DFT results

FeMnCuO4 (P4122, tetragonal) / r2SCAN+U / electric field gradient (EFG) Vzz at copper nuclei -1.62 ×10²¹ V/m² / electric field gradient asymmetry η at the copper nucleus 0.86 / magnitude of the Cu quadrupole coupling constant 8.62 MHz / highest Cu NQR frequency 4.81 MHz / electric field gradient (EFG) Vzz at manganese nuclei -1.26 ×10²¹ V/m² / electric field gradient asymmetry η at the manganese nucleus 0.61
Am2ON (R-3m, rhombohedral) / DFT-r2SCAN / electric field gradient (EFG) Vzz at oxygen nuclei 0.01 ×10²¹ V/m² / electric field gradient (EFG) Vzz at nitrogen nuclei -0.24 ×10²¹ V/m² / electric field gradient asymmetry η at the nitrogen nucleus 0.00 / magnitude of the N quadrupole coupling constant 0.120 MHz / highest N NQR frequency 0.090 MHz
Pd3Te2 (R32, rhombohedral) / DFT-r2SCAN / electric field gradient (EFG) Vzz at palladium nuclei 2.00 ×10²¹ V/m² / electric field gradient asymmetry η at the palladium nucleus 0.27 / magnitude of the Pd quadrupole coupling constant 31.9 MHz / highest Pd NQR frequency 9.44 MHz / electric field gradient (EFG) Vzz at tellurium nuclei 1.25 ×10²¹ V/m² / electric field gradient asymmetry η at the tellurium nucleus 0.00
C26H18Br2Cl2CuN4O6S2 (P-1) / r2SCAN+rVV10 / electric field gradient (EFG) Vzz at chlorine nuclei 36.1 ×10²¹ V/m² / electric field gradient asymmetry η at the chlorine nucleus 0.07 / magnitude of the Cl quadrupole coupling constant 71.3 MHz / highest Cl NQR frequency 35.7 MHz
InZnTlBr4 (P21/m, monoclinic) / r2SCAN+rVV10 / electric field gradient (EFG) Vzz at indium nuclei -1.25 ×10²¹ V/m² / electric field gradient asymmetry η at the indium nucleus 0.21 / magnitude of the In quadrupole coupling constant 23.4 MHz / highest In NQR frequency 3.88 MHz
SrFeRuAs2 (I-4m2) / DFT-r2SCAN / electric field gradient (EFG) Vzz at strontium nuclei -3.14 ×10²¹ V/m² / electric field gradient asymmetry η at the strontium nucleus 0.02 / magnitude of the Sr quadrupole coupling constant 23.1 MHz / highest Sr NQR frequency 3.86 MHz / electric field gradient (EFG) Vzz at iron nuclei 1.73 ×10²¹ V/m² / electric field gradient asymmetry η at the iron nucleus 0.01
Mo2Se3S (P3m1) / r2SCAN+rVV10 / electric field gradient (EFG) Vzz at sulfur nuclei -5.50 ×10²¹ V/m² / electric field gradient asymmetry η at the sulfur nucleus 0.00 / magnitude of the S quadrupole coupling constant 9.23 MHz / highest S NQR frequency 4.61 MHz
Ce2KS6 (Immm, orthorhombic) / r2SCAN+rVV10 / electric field gradient (EFG) Vzz at potassium nuclei 0.19 ×10²¹ V/m² / electric field gradient asymmetry η at the potassium nucleus 0.48 / magnitude of the K quadrupole coupling constant 0.272 MHz / highest K NQR frequency 0.141 MHz